At the r2SCAN+rVV10 level, the band of the rock of CH3 bonded to Al (mixed with the Al-C stretch of CH3 bonded to Al; the higher in wavenumber of 2 such; one mode per cell) at the reacting site after the step AlMe2(OiPr) → AlMe(OiPr)* + Me* on clean Mo(110) surface (cell covering 1.1 square nanometres) (remark: the product may have lower forms) shows a relative weight of the specified vibration in the band of 58 %.